Computed values

normal Si-N bond near the interface of a nitrided SiO2 layer on the polar faces of 4H-SiC, 0.3 Å into the amorphous SiO2 from interface 1, the Si face, (0001), of 4H-SiC against nitrided SiO2, total charge 0, reaction: among the atoms of Si-N + HCl, a step that breaks Si-C and Cl-H and forms Si-Cl, Si-C and N-H by hybrid DFT (HSE06) (remark: one path at one site in one model; a more direct path may be much lower; more than one step, with one saddle converged; not checked against measurements) => reverse energy barrier 1.83 eV
clean Si0.5Ge0.5(001)-(2×1), coherently strained to the Si lattice constant (−2.0%), reaction BH3(g) → BH2* + H* (dissociative adsorption; BH2 goes to the Ge atom and H to the Si atom) at the two atoms of one dimer (bare Si and bare Ge), 2.36 nm² cell by r2SCAN+rVV10 (remark: this method missed its lab check on barriers; one random arrangement of the alloy; other bonds change too) => barrier for the reverse reaction 0.19 eV
amorphous Si3N4 with 4.3 NH2 and 4.3 NH per nm², reaction NH2* + H2S → SH* + NH3 (surface group's replacement), 1.16 nm² cell by r2SCAN+rVV10 (remark: not checked against measurements; a higher saddle may lie on the way; its edge-sharing tetrahedra may be unusually reactive; one patch of a glass that a learned potential made; the by-product is still bonded) => reverse barrier from the adsorbed products 0.19 eV
Ru(10-10) with 6.5×10¹⁴ Cl/cm² on its terrace, etch step *RuO2Cl + *Cl → RuO2Cl2(g) (the Ru is an adatom, and takes Cl from the terrace), 0.92 nm² cell by RPBE//r2SCAN+rVV10 (remark: not checked against measurements; a higher saddle may lie on the way; its electronic state is in doubt; r2SCAN+rVV10's magnetism here may be an artefact; the product is barely a minimum; the saddle may be that of another motion) => reverse barrier from the adsorbed products -0.04 eV
otherwise clean GaN(10-10) surface, reaction Ga(CH3)3(g) + NH2* → NH(Ga(CH3)2)* + CH4(g) (exchange with a surface group; the two bonds swap partners) at a surface Ga atom, a neighbouring N bears H, 1.32 nm² cell by RPBE//r2SCAN+rVV10 (remark: not checked against measurements; a higher saddle may lie on the way; the saddle covers only a later part of the step; the saddle covers only part of the step) => reverse barrier from the adsorbed products 0.47 eV
bare Cu(111) surface, reaction RuO4 → RuO3* + O* (dissociative adsorption), 0.88 nm² cell by rev-vdW-DF2//r2SCAN+rVV10 (remark: r2SCAN+rVV10 missed its lab check on barriers; a higher saddle may lie on the way; a structure isn't fully relaxed; the saddle covers only a later part of the step; the saddle covers only part of the step) => barrier for the reverse reaction 0.14 eV
a regular Si-O bond near the interface of monoclinic HfO2(001) on amorphous SiO2, 0.6 Å into the amorphous SiO2 from interface 1, total charge 0, reaction: Si-O + HF → Si-F + H-O by r2SCAN+rVV10 (remark: one path at one site in one model; the bonds that change differ from those named; an end point may not be fully relaxed; the path dips below its end; not checked against measurements) => reverse energy barrier 1.01 eV, reaction energy, ΔE 0.59 eV
V_O near the interfaces of SiO2 on polar-terminated GaN, 1.1 Å into the amorphous SiO2 from interface 2, the N face, (000-1), of GaN against SiO2, total charge 0, reaction: Si-Si + H2O → Si-OH + H-Si by RPBE (remark: one path at one site in one model; an end point may not be fully relaxed; the path dips below its end; not checked against measurements) => reverse energy barrier 1.30 eV, reaction energy, ΔE 0.81 eV
Ge dangling bond with mixed back-bonding (two Si, one Ge) near SiO2-covered relaxed Si0.5Ge0.5(001), 0.5 Å into the Si0.5Ge0.5 from interface 2, total charge 0, reaction: Ge-H + H2O → Ge-OH + H2 by r2SCAN+rVV10 (remark: one path at one site in one model; the products have a lower arrangement; not checked against measurements) => reverse energy barrier 1.06 eV, reaction energy, ΔE 1.12 eV
SiO2 on pseudomorphic Si0.75Ge0.25(110) with the in-plane lattice constant of Si, Si dangling bond (backed by three Si, a centre of the Pb family) near the interface, 0.9 Å into the Si0.75Ge0.25 from interface 1, total charge 0, reaction: Si• + NH3 → Si-NH2 + H by RPBE (remark: one path at one site in one model; the bonds that change differ from those named; the released atom ends up bonded, not free; the products have a lower arrangement; not checked against measurements) => reverse energy barrier 0.16 eV
bare α-quartz SiO2(0001), closed by siloxane bridges, reaction Hf(NEtMe)4 → Hf(NEtMe)3* + NEtMe* (dissociative adsorption), 1.44 nm² cell by rev-vdW-DF2//r2SCAN+rVV10 (remark: r2SCAN+rVV10 missed its lab check on barriers; another bond may react more easily; may be largely strain) => barrier for the reverse reaction 0.03 eV
fluorinated anatase TiO2(101), with 5.2 terminal F and 5.2 bridging F per nm², etch step *TiF2 + *O + HF(g) + H2O(g) → *TiF2-F + *O-H + H2O(g), where F is shared with Ti (HF splitting its H-F bond over TiF2 and O, with H2O as the proton's relay), 1.16 nm² cell by rev-vdW-DF2//r2SCAN+rVV10 (remark: not checked against measurements; a higher saddle may lie on the way; the product is barely a minimum; the saddle covers only a later part of the step; the saddle covers only part of the step) => reverse barrier from the adsorbed products 0.04 eV
an As dangling bond (backed by two Ga and one As) near the interface of Al2O3 on As-terminated GaAs(001), 1.6 Å into the GaAs from interface 2, the lower As-terminated (001) face of GaAs against Al2O3, total charge 0, reaction: As-H → H in one of that atom's back bonds by DFT (r2SCAN) (remark: one path at one site in one model; the bonds that change differ from those named; not checked against measurements) => reverse energy barrier 1.10 eV
O vacancy near the Al2O3/In-terminated InP(001) interface, 5.8 Å into the amorphous Al2O3 from interface 1, the upper cation-terminated (001) face of InP against Al2O3, total charge +1, reaction: H in the O vacancy → the vacancy + H on a nearby anion by DFT (r2SCAN) (remark: one path at one site in one model; the products have a lower arrangement; not checked against measurements) => reverse energy barrier 0.07 eV, reaction energy, ΔE 2.31 eV
diamond(111), with one H on each top C atom, etch step (*C)2CH2 + H(g) → (*C)CH3 + *C• (H• breaking the C-C back bond; once the site has reacted with 1 H2), 0.88 nm² cell by rev-vdW-DF2//r2SCAN+rVV10 (remark: r2SCAN+rVV10 missed its lab check on barriers; its electronic state is in doubt; semilocal DFT tends to lower or remove radicals' barriers) => reverse activation barrier, E_a,rev 2.15 eV
clean amorphous Al2O3 surface, etch step *AlBr + HBr(g) → *AlBr-Br + H (on 1 Br) (HBr splitting its H-Br bond; once the site has reacted with 1 HBr), at a site with one Al that starts bonded to O at 1.71, O at 1.79, O at 1.82 and Br at 2.27 Å, 1.11 nm² cell by rev-vdW-DF2//r2SCAN+rVV10 (remark: not checked against measurements; a lower path may exist; one patch of a glass that a learned potential made; other bonds change too; the product isn't quite the equation's) => reverse activation barrier 0.67 eV
Al2O3/Al0.25Ga0.75N(0001) interface with a nearby oxygen vacancy, 1.1 Å into the amorphous Al2O3 from interface 1, the Ga face, (0001), of Al0.25Ga0.75N against Al2O3, total charge 0, reaction: the O vacancy + H2 → 2 H on its cations by DFT (r2SCAN) (remark: one path at one site in one model; a doubtful saddle; no saddle lies above both ends; not checked against measurements) => reverse energy barrier 2.17 eV
Si dangling bond back-bonded to two Si and one O near the Al2O3/Si(001) interface, 0.6 Å into the Si from interface 2, the lower (001) face of Si against Al2O3, total charge 0, reaction: Si• + HF → Si-F + H by RPBE (remark: one path at one site in one model; the released atom ends up bonded, not free; an end point may not be fully relaxed; more than one step, with one saddle converged; not checked against measurements) => reverse energy barrier 1.63 eV
a Si dangling bond (backed by three Si) near the interface of HfO2 on Si(001), 0.7 Å into the Si from interface 2, the lower (001) face of Si against HfO2, total charge 0, reaction: Si• + H2S → Si-SH + H by LC-ωPBE (remark: one path at one site in one model; a route with other bond changes is lower; the released atom ends up bonded, not free; not checked against measurements) => reverse energy barrier 0.83 eV
near-interface Ge dangling bond with three Ge back-bonds at HfO2/Ge(001), 0.6 Å into the Ge from interface 1, the upper (001) face of Ge against HfO2, total charge 0, reaction: Ge• + HCl → Ge-Cl + H by HISS (remark: one path at one site in one model; the released atom ends up bonded, not free; an end point may not be fully relaxed; more than one step, with one saddle converged; not checked against measurements) => reverse energy barrier 0.51 eV
three-coordinated Si defect (2 × N, 1 × O neighbors) near the interface of Si(001) with Si4O5N2, 1.9 Å into the amorphous Si4O5N2 from interface 1, total charge 0, reaction: Si-H + H2S → Si-SH + H2 by HISS (remark: one path at one site in one model; an end point may not be fully relaxed; the products have a lower arrangement; not checked against measurements) => reverse energy barrier 2.23 eV, reaction energy, ΔE 0.29 eV
β-Ga2O3(010) surface without terminating groups, etch step *OH + *OH → *O + H2O(g) (H2O forming from OH and a neighbouring OH; once the site has reacted with 2 HCl), 1.37 nm² cell by HSE06-D3(BJ)//r2SCAN+rVV10 (remark: not checked against measurements; a higher saddle may lie on the way; the initial surface may have a lower form; the saddle covers only a later part of the step; the saddle covers only part of the step; the surface is metastable, as it has a lower form) => reverse barrier from the adsorbed products 0.43 eV
AlN(10-10), with one OH on each top Al and one H on each top N, etch step *Al + *NH + HCl(g) + H2O(g) → *Al-Cl + *NH-H + H2O(g) (HCl splitting its H-Cl bond over Al and NH, with H2O as the proton's relay), 0.93 nm² cell by RPBE//r2SCAN+rVV10 (remark: not checked against measurements; a higher saddle may lie on the way; a lower path may exist; the saddle covers only a later part of the step; the saddle covers only part of the step; the surface is metastable, as it has a lower form) => reverse barrier from the adsorbed products 0.27 eV
fivefold site on the (01-12) surface of GaF3, ligand transfer F* + SiCl4 → Cl* + SiFCl3, which hands Cl to a top Ga atom (originally bonded to 5 F; already with 1 Cl in place of as many F), 2.01 nm² cell by r2SCAN+rVV10 (remark: this method missed its lab check on barriers; a higher saddle may lie on the way; other bonds change too; the saddle covers only a later part of the step; the saddle covers only part of the step) => reverse barrier from the adsorbed products 0.45 eV